Simulation summary

With PBE, we obtain for CaYTc4 [F-43m] a volume of 18.5 Å^3/atom.
Calculations on Lu2OH2I2 [R3m] with r2SCAN+D3 yield a ΔHf of -1.78 eV atom⁻¹.
With r2SCAN, we obtain for SnMoO4 [Cc] a magnetic moment per atom of 0.00 μ_B/atom.
Calculations on TlInSiF6 [P3m1] with HSE06 yield a theoretical band-gap energy of 4.99 eV.
Calculations on YThSb2Te2 [P4mm] with r2SCAN+rVV10 yield an energy width of the hyperbolic regime of 0.92 eV, a CIELAB chroma C*ab of 8, a lightness in CIE L*a*b* colour space of 66, a red–green coordinate a* of 2, a CIELAB yellow-blue coordinate b* of -8 and a lowest principal plasma energy of 0.78 eV.
Experiment gives Sb2O3 (Fd-3m) a density of 5.5 g/cm³ (senarmontite, 298 K). Experiment gives Sb2O3 (phase not stated) a cohesive energy of 4.14 eV per atom (heats of formation). With r2SCAN, we obtain for alpha-Sb2O3 a mass per unit volume of 5.37 g/cm3, an energy relative to competing phases of -57 meV/atom and a cohesive energy per atom of 4.13 eV atom⁻¹.
Calculations on LiYRh4 [F-43m] with r2SCAN yield a logarithmic average phonon frequency ω_log in r2SCAN of 11.1 meV, a clean-limit London penetration depth (r2SCAN) of 67 nm, an intrinsic coherence length ξ0 from r²SCAN of 8 nm, a Fermi-surface variation of the superconducting energy gap Δ calculated with r2SCAN of 17 % and a twice the first moment of the Eliashberg function α²F(ω) in r2SCAN of 293 meV².
Calculations on antiperovskite Li3HS with r2SCAN+D4 yield a ΔHf of -1.05 eV atom⁻¹.